First-principles data

formula; theory; remark; result
CH2N(a) → CH2(a) + N(a) on the Si-terminated (111) face of TiSi2, Strukturbericht C54; r²SCAN+rVV10//rev-vdW-DF2; the same calculation in rev-vdW-DF2 missed its lab check; activation barrier relative to the adsorbed reactant 0.90 eV
Mo(CH2CHCH2)(a) → Mo(a) + CH2CHCH2(a) on the (321) face of molybdenum; rev-vdW-DF2; "this method missed its lab check; the barrier may be too low, as DFT didn't follow the whole path"; activation barrier relative to the adsorbed reactant 0.62 eV
the reaction CH2OH* → CHOH* + H* on Si-terminated tetragonal WSi2(112); rev-vdW-DF2; this method missed its lab check; activation barrier relative to the adsorbed reactant 1.58 eV
CH3CCHC(CH3)O(ads) → CH3CCHCCH3(ads) + O(ads) on Al-terminated RuAl(100); rev-vdW-DF2; this method missed its lab check; activation barrier relative to the adsorbed reactant 0.55 eV
TiF2(ads) → TiF(ads) + F(ads) on Al-terminated γ-TiAl(110); r²SCAN+rVV10//rev-vdW-DF2; "the same calculation in rev-vdW-DF2 missed its lab check; the energy of spin polarization is rev-vdW-DF2's; the slab's lower magnetic state isn't used"; activation barrier relative to the adsorbed reactant 1.35 eV
decomposition of adsorbed Ti(CH3CH(CH2)CH3)Cl3 into adsorbed TiCl3 and adsorbed CH3CH(CH2)CH3 on the Al-terminated (110) surface of Al3Ti; rev-vdW-DF2; this method missed its lab check; activation barrier relative to the adsorbed reactant 0.58 eV
the reaction CH3Cl* → CH3* + Cl* on Rh(111); r²SCAN+rVV10//rev-vdW-DF2; "the same calculation in rev-vdW-DF2 missed its lab check; the slab's lower magnetic state isn't used"; "activation barrier relative to the adsorbed reactant 0.84 eV; E_a,app (from the gas-phase reactant) 0.08 eV"
Al(C2H5)2F(ads) → Al(C2H5)F(ads) + C2H5(ads) on mixed-terminated (Al/Rh) RhAl(110); r²SCAN+rVV10//rev-vdW-DF2; the same calculation in rev-vdW-DF2 missed its lab check; "activation barrier relative to the adsorbed reactant 0.15 eV; E_a,app (from the gas-phase reactant) -2.07 eV"